[r2SCAN meta-GGA] Zr2Mo3Cr in R-3m: lattice constant a = 5.328 Å, c = 12.76 Å, volumetric mass density = 8.291 g/cm3, mean nearest-neighbour distance = 2.771 Å, mean interatomic distance between zirconium and its 16 nearest neighbouring atoms = 3.136 Å
[r2SCAN meta-GGA] Sr2BaAl in P4mm: ΔEf = -0.07 eV per atom